At the DFT-HSE06 level, Ga incorporated on the Si sublattice (site 2 of 2) in orthorhombic C4 Mo1 Si3 (space group Pmm2) (8.33% Ga doping) shows a D(E) averaged from about 0.4 eV below to about 0.4 eV above EF of 0.189 states/eV per atom. At the DFT-PBEsol level, a neutral Ca-on-Ba antisite (site 1 of 5) in orthorhombic Ba5 Ca1 (space group Amm2) (36-atom supercell) shows a D(E) averaged from about 0.4 eV below to about 0.4 eV above EF of 1.609 states/eV per atom. At the HSEsol level, Mn incorporated on the Ti sublattice in tetragonal Rh1 Ti2 (space group I4/mmm) (1 of 18 replaced) shows a D(E) averaged from about 0.4 eV below to about 0.4 eV above EF of 0.375 states/eV per atom, a spin polarization near EF of 10.26 % and a max. atomic spin moment ms of 4.052 μB. At the MS1 level, a neutral Ru-on-Mg antisite in cubic Ir1 Mg1 Ru1 Sn1 (space group F-43m) (32-atom supercell) (remark: doubtful: the average over energy may be far from the value at the Fermi level itself, and can even change the other way) shows a D(E) averaged from about 0.4 eV below to about 0.4 eV above EF of 0.456 states/eV per atom. According to DFT (LDA), MoNiAl10 (space group R-3) has a D(E) averaged from about 0.4 eV below to about 0.4 eV above EF of 0.501 states/eV per atom. According to r2SCAN+rVV10+SOC, CdPbAsSb (space group Cm) has a D(E) averaged from about 0.4 eV below to about 0.4 eV above EF of 0.150 states/eV per atom. At the DFT (LDA) level, filled skutterudite YFe4P12 shows a D(E) averaged from about 0.4 eV below to about 0.4 eV above EF of 0.535 states/eV per atom. At the DFT-PBEsol level, Pb incorporated on the Sn sublattice in tetragonal Ag2 Mn1 S4 Sn1 (space group I-42m) (1 of 4 replaced) shows a D(E) averaged from about 0.4 eV below to about 0.4 eV above EF of 0.245 states/eV per atom, a spin polarization near EF of 53.59 %, a net μ_spin per cell of 17.92 μB and a max. atomic spin moment ms of 3.964 μB. At the DFT-PBEsol level, Ge substituting for Al (site 2 of 3) in Ru7CuAl6 (space group P4/mmm) (8.33% Ge) shows a D(E) averaged from about 0.4 eV below to about 0.4 eV above EF of 0.841 states/eV per atom. At the DFT-r2SCAN level, tetragonal P2 Ru2 Sr1 (space group I4/mmm) shows a D(E) averaged from about 0.4 eV below to about 0.4 eV above EF of 0.324 states/eV per atom. At the DFT-HSE06 level, In substituting for Pd in PdAl5 (space group I4/mcm) (1 in 8) shows a D(E) averaged from about 0.4 eV below to about 0.4 eV above EF of 0.215 states/eV per atom. At the SOGGA11 level, W incorporated on the Mn sublattice (next to 3 Hf, 6 Mn and 3 Ti) in trigonal Hf1 Mn8 Ti2 Zn1 (space group P3m1) (4.17% W doping) shows a D(E) averaged from about 0.4 eV below to about 0.4 eV above EF of 1.267 states/eV per atom. According to DFT-PBEsol, a neutral Bi-on-Sr antisite (next to 6 Te) in Sr4BiTe3 (space group Pm-3m) (32-atom cell) has a D(E) averaged from about 0.4 eV below to about 0.4 eV above EF of 0.437 states/eV per atom. According to vdW-DF-cx, Hf incorporated on the Ta sublattice in CrB-type TaB (1 of 14 replaced) has a D(E) averaged from about 0.4 eV below to about 0.4 eV above EF of 0.194 states/eV per atom. According to DFT-r2SCAN, a neutral Ga interstitial in Sr4Zn3Ga (space group Pmm2) (32-atom cell) has a D(E) averaged from about 0.4 eV below to about 0.4 eV above EF of 0.731 states/eV per atom. At the DFT-PBEsol level, trigonal C3 Mo1 Si1 Ta1 (space group P3m1) shows a D(E) averaged from about 0.4 eV below to about 0.4 eV above EF of 0.478 states/eV per atom. At the DFT (LDA) level, monoclinic Y1 Zn12 (space group C2/m) shows a D(E) averaged from about 0.4 eV below to about 0.4 eV above EF of 0.222 states/eV per atom. At the r2SCAN+rVV10 level, a neutral Si vacancy (next to 2 Si, 4 Ta and 2 Ti) in monoclinic Si8 Ta2 Ti1 V1 (space group C2) (36-atom supercell) shows a D(E) averaged from about 0.4 eV below to about 0.4 eV above EF of 0.380 states/eV per atom. According to DFT-r2SCAN, a neutral C vacancy in rhombohedral C1 Sc2 (space group R-3m) (36-atom supercell) (remark: doubtful: the average over energy may be far from the value at the Fermi level itself, and can even change the other way) has a D(E) averaged from about 0.4 eV below to about 0.4 eV above EF of 0.645 states/eV per atom. According to DFT (LDA), hexagonal C1 Ga1 V2 (space group P6_3/mmc) has a D(E) averaged from about 0.4 eV below to about 0.4 eV above EF of 0.543 states/eV per atom. At the DFT-PBEsol level, In incorporated on the Au sublattice (next to 6 Au and 6 Pd) in trigonal Au7 Pd2 (space group P-31m) (1 of 21 replaced) (remark: doubtful) shows a D(E) averaged from about 0.4 eV below to about 0.4 eV above EF of 0.344 states/eV per atom. According to r2SCAN+rVV10, a neutral Ta-on-Mo antisite in trigonal Mo1 Se4 Ta2 Te2 (space group P3m1) (36-atom supercell) (remark: doubtful: the cells may differ in a second way, such as a distortion that only some of them made, so their differences needn't come from the stated change) has a D(E) averaged from about 0.4 eV below to about 0.4 eV above EF of 0.533 states/eV per atom. According to DFT-PBEsol, a neutral Sn vacancy (next to 2 Sb, 2 Se and 2 Te) in orthorhombic Sb2 Se1 Sn4 Te1 (space group Fmm2) (32-atom supercell) has a D(E) averaged from about 0.4 eV below to about 0.4 eV above EF of 0.440 states/eV per atom. According to DFT-r2SCAN, Pd incorporated on the Ru sublattice in modified-fluorite RuO2 (1 of 8 replaced) has a D(E) averaged from about 0.4 eV below to about 0.4 eV above EF of 0.478 states/eV per atom. At the DFT (LDA) level, Ge substituting for Al in Fe3Al (space group Fm-3m) (1 in 8) shows a D(E) averaged from about 0.4 eV below to about 0.4 eV above EF of 1.120 states/eV per atom, a spin polarization near EF of -20.09 % and a max. atomic spin moment ms of 2.351 μB. According to r2SCAN+SOC, a neutral Y vacancy in tetragonal Au4 Sn1 Y1 (space group P4/mmm) (24-atom supercell) has a D(E) averaged from about 0.4 eV below to about 0.4 eV above EF of 0.361 states/eV per atom. According to DFT-r2SCAN, Nb substituting for Ag in hcp Ag (space group P63/mmc) (2.78% Nb) has a D(E) averaged from about 0.4 eV below to about 0.4 eV above EF of 0.366 states/eV per atom. According to DFT-PBEsol, Zn incorporated on the In sublattice in cubic In1 Mn1 Rh2 (space group Fm-3m) (1 of 8 replaced) (remark: not the ground state) has a D(E) averaged from about 0.4 eV below to about 0.4 eV above EF of 0.730 states/eV per atom, a spin polarization near EF of 63.31 %, a net μ_spin per cell of 32.75 μB and a max. atomic spin moment ms of 3.651 μB. At the v2-sregTM level, a neutral Ga-on-Ta antisite in tetragonal Ga2 Pd9 Ta1 (space group P4/mmm) (48-atom supercell) shows a D(E) averaged from about 0.4 eV below to about 0.4 eV above EF of 0.503 states/eV per atom. According to DFT-r2SCAN, Ni incorporated on the Pd sublattice in cubic Ag1 Pd2 Sn1 (space group Fm-3m) (12.5% Ni doping) has a D(E) averaged from about 0.4 eV below to about 0.4 eV above EF of 0.405 states/eV per atom. According to SOGGA, a neutral S vacancy (site 2 of 2) in rhombohedral C3 N1 S4 Y8 (space group R-3m) (32-atom supercell) has a D(E) averaged from about 0.4 eV below to about 0.4 eV above EF of 0.242 states/eV per atom. According to DFT-r2SCAN, Sb incorporated on the Ir sublattice in trigonal Ir1 Sn1 (space group P-3m1) (1 of 18 replaced) has a D(E) averaged from about 0.4 eV below to about 0.4 eV above EF of 0.413 states/eV per atom.